First-principles data

crystal, case, functional, remark, result
an As vacancy near the interface of HfO2 on Ga-terminated GaAs(001), "7.6 Å into the GaAs from interface 1, the upper cation-terminated (001) face of GaAs against HfO2, at a site bonded to 4 Ga", DFT-HSE06, one site in one model; the defect moves or rebonds away from this site; includes a wider rearrangement of the stack; this method missed its lab check, effective correlation energy U_eff at charge state -2 -0.55 eV
As vacancy near the Al2O3/In0.5Ga0.5As(001) interface with As termination, "depth 9.7 Å into In0.5Ga0.5As from interface 1 (top As-terminated In0.5Ga0.5As(001)/Al2O3 interface), bonded to 2 Ga and 2 In", DFT-HSE06, one site in one model; not converged with the cell's size; this method missed its lab check, effective correlation energy U_eff at charge state 0 -0.10 eV; effective correlation energy U_eff at charge state -1 0.48 eV
interstitial O near the interface of SiO2 on 4H-SiC(11-20), "0.4 Å into the amorphous SiO2 from interface 2, bonded to 1 C + 2 Si at charge 0, bonded to 2 Si at charge -2", DFT-r2SCAN, one site in one model; its rebonding leaves an atom further out short of a bond; its depth differs with its charge; the same calculation in HSE06 missed its lab check, effective correlation energy U_eff at charge state -1 0.39 eV
H_i near the SiO2/Si(001) interface at a biaxial strain of ε = +1.5%, "1.2 Å from interface 1 in a-SiO2, bonded to 1 Si for q = +1 and to 1 H for q = -1", DFT-HSE06, "one site in one model; includes a wider rearrangement of the stack; its rebonding leaves an atom further out short of a bond; the defect moves or rebonds away from this site; the H stays a proton, with its electrons on the stack's own atoms; not converged with the cell's size; its depth differs with its charge; this method missed its lab check", effective correlation energy U_eff at charge state 0 -0.50 eV
Ga at the Al site near the GaN(0001) interface with Al2O3 on top, "4.9 Å deep in a-Al2O3 on N-face GaN (000-1), interface 2, 5 O neighbours", HISS, one site in one model; includes a wider rearrangement of the stack; not converged with the cell's size; the same calculation in HSE06 missed its lab check, effective correlation energy U_eff at charge state -1 -1.95 eV
interstitial H near the interface of amorphous HfO2 on amorphous Al2O3, "5.8 Å into the amorphous HfO2 from interface 1, bonded to 1 O at charge +1, bonded to 3 Hf at charge -1", TASK, "one site in one model; the H stays a proton, with its electrons on the stack's own atoms; its depth differs with its charge; the same calculation in HSE06 missed its lab check", effective correlation energy U_eff at charge state 0 -2.00 eV
vacancy on the Ga site near the interface of HfO2 and GaN (0001), "4.2 Å into the GaN from interface 2 (N-face (000-1) GaN against HfO2), site bonded to 4 N", DFT-HSE06, one site in one model; this method missed its lab check, effective correlation energy U_eff at charge state -1 0.28 eV; effective correlation energy U_eff at charge state -2 0.43 eV
H interstitial near the interfaces of HfO2 on SiO2 on Si(001), "depth 1.4 Å in a-SiO2 from interface 1, top Si(001) face/SiO2, binds to 2 Si in charge state +1 and to 1 Si in charge state -1", HISS, one site in one model; its rebonding leaves an atom further out short of a bond; its depth differs with its charge; the same calculation in HSE06 missed its lab check, effective correlation energy U_eff at charge state 0 0.39 eV
"N_O substitutional defect near the SiO2/GaN interface, polar-face model", "6.0 Å deep in a-SiO2 on N-face GaN (000-1), interface 2, 2 Si neighbours", HISS, one site in one model; includes a wider rearrangement of the stack; not converged with the cell's size; the same calculation in HSE06 missed its lab check, effective correlation energy U_eff at charge state +2 1.21 eV; effective correlation energy U_eff at charge state +1 -1.46 eV
an N vacancy near the interface of Al2SiO5 on GaN(0001), "6.1 Å into the GaN from interface 2, the N face, (000-1), of GaN against Al2SiO5, at a site bonded to 4 Ga", HISS, one site in one model; not converged with the cell's size; an unsure charge correction; the same calculation in HSE06 missed its lab check, effective correlation energy U_eff at charge state +2 -0.25 eV
vacant Ga site near the interface of pseudomorphic Al0.25Ga0.75N on GaN(0001), "6.2 Å deep in GaN from interface 1, the Ga-polar (0001) face of GaN in contact with Al0.25Ga0.75N, 4-fold N coordinated", HISS, one site in one model; the same calculation in HSE06 missed its lab check, effective correlation energy U_eff at charge state -1 0.53 eV; effective correlation energy U_eff at charge state -2 0.43 eV
an interstitial O2 molecule in amorphous Ga-Zn oxide (Ga:Zn = 5:1), mean over sites beside voids, HSE06 (relaxed in HSE06), "a learned potential made the glass; not checked against measurements, and a related check on crystals missed", effective correlation energy U 0.23 eV